First-principles data

DFT-HSE06 run on quartz (silica) (No. 154), Mg–Sn defect pair (Mg_Si–Sn_Si), charge -1, spin 1/2, about C1 symmetry, nucleus: O with 2 Si at 1.61 to 1.63 Å, 4.64 Å from the atom with the most spin (remark: HSE06, which gave the structure, may spread the hole too far) finished: isotropic ¹⁷O hyperfine coupling a = -1.43 MHz, axial ¹⁷O hyperfine coupling b (A∥ = a + 2b) = -3.65 MHz, quadrupole coupling eQVzz/h of ¹⁷O = -5.27 MHz, field-gradient asymmetry η = 0.29, net spin on the atom (in its Voronoi cell) = 0.019 electrons, net p spin on the atom (in its PAW sphere) = 0.017 electrons
DFT-HSE06 run on alpha-alumina, Ca–Ge defect pair (Ca_Al–Ge_Al), charge +2, spin 1, about C1 symmetry, nucleus: O with 3 Al at 1.86 to 1.93 Å and 1 Ca at 2.14 Å, 2.14 Å from the atom with the most spin finished: isotropic ¹⁷O hyperfine coupling a = -32.7 MHz, axial ¹⁷O hyperfine coupling b (A∥ = a + 2b) = -32.8 MHz, quadrupole coupling eQVzz/h of ¹⁷O = -5.98 MHz, field-gradient asymmetry η = 0.29, net spin on the atom (in its Voronoi cell) = 0.391 electrons, net s spin on the atom (in its PAW sphere) = 0.011 electrons
r2SCAN on HSE06 geometries run on MgO (Fm-3m), Mn on Mg's site, charge +2, spin 3/2, about Oh symmetry, nucleus: O with 6 Mg at 2.09 to 2.12 Å, 3.62 Å from the atom with the most spin, mean of 8 alike (remark: in a test radical the isotropic part was over 25% off the all-electron value) finished: isotropic ¹⁷O hyperfine coupling a = -0.40 MHz, axial ¹⁷O hyperfine coupling b (A∥ = a + 2b) = -0.25 MHz
DFT-HSE06 run on monoclinic hafnium oxide, S–S defect pair (S_O–S_O), charge +1, spin 1/2, on the O site with 3 Hf at a mean 2.08 Å and the O site with 3 Hf at a mean 2.08 Å, about C1 symmetry, nucleus: O with 4 Hf at 2.17 to 2.24 Å, 2.78 Å from the atom with the most spin (remark: this charge is never the stable one) finished: isotropic ¹⁷O hyperfine coupling a = -18.8 MHz, axial ¹⁷O hyperfine coupling b (A∥ = a + 2b) = -5.13 MHz, net spin on the atom (in its Voronoi cell) = 0.035 electrons, net s spin on the atom (in its PAW sphere) = 0.002 electrons, net p spin on the atom (in its PAW sphere) = 0.025 electrons
DFT-HSE06 run on ordered Hf0.5Zr0.5O2 (No. 7), Al–H defect pair (Al_Zr–H_i), polar orthorhombic phase, Hf and Zr in alternate (001) planes, charge +1, spin 1/2, about C1 symmetry, nucleus: O with 1 Al at 1.97 Å, 2 Hf at 2.16 to 2.27 Å and 1 Zr at 2.39 Å, 2.53 Å from the atom with the most spin (remark: a lower, rearranged state exists) finished: isotropic ¹⁷O hyperfine coupling a = -3.87 MHz, axial ¹⁷O hyperfine coupling b (A∥ = a + 2b) = -3.72 MHz, quadrupole coupling eQVzz/h of ¹⁷O = -1.32 MHz, field-gradient asymmetry η = 0.07, net spin on the atom (in its Voronoi cell) = 0.019 electrons, net s spin on the atom (in its PAW sphere) = 0.001 electrons
DD-PBE0 on HSE06 geometries run on rutile TiO2 (P42/mnm), Ni on Ti's site, charge -2, spin 1, about D2h symmetry, nucleus: O with 2 Ti at 1.87 Å and 1 Ni at 2.04 Å, 2.04 Å from the atom with the most spin, mean of 2 alike finished: isotropic ¹⁷O hyperfine coupling a = -23.0 MHz, axial ¹⁷O hyperfine coupling b (A∥ = a + 2b) = -2.53 MHz, quadrupole coupling eQVzz/h of ¹⁷O = -2.08 MHz, net spin on the atom (in its Voronoi cell) = 0.026 electrons
DD-PBE0 on HSE06 geometries run on hexagonal lanthanum oxide (No. 164), Sr–H defect pair (Sr_La–H_i), charge -1, spin 1/2, about Cs symmetry, nucleus: O with 4 La at 2.34 to 2.45 Å and 1 H at 2.50 Å, 2.5 Å from the atom with the most spin, mean of 3 alike (remark: this charge is never the stable one) finished: isotropic ¹⁷O hyperfine coupling a = -10.1 MHz, axial ¹⁷O hyperfine coupling b (A∥ = a + 2b) = -8.72 MHz, quadrupole coupling eQVzz/h of ¹⁷O = -0.47 MHz, net spin on the atom (in its Voronoi cell) = 0.048 electrons
PBEsol on HSE06 geometries run on rutile GeO2 (P42/mnm), Mn on Ge's site, charge -1, spin 2, about D2h symmetry, nucleus: O with 3 Ge at 1.84 to 1.90 Å, 4.4 Å from the atom with the most spin, mean of 2 alike finished: isotropic ¹⁷O hyperfine coupling a = -9.01 MHz, axial ¹⁷O hyperfine coupling b (A∥ = a + 2b) = -0.16 MHz, quadrupole coupling eQVzz/h of ¹⁷O = 7.44 MHz, net spin on the atom (in its Voronoi cell) = 0.008 electrons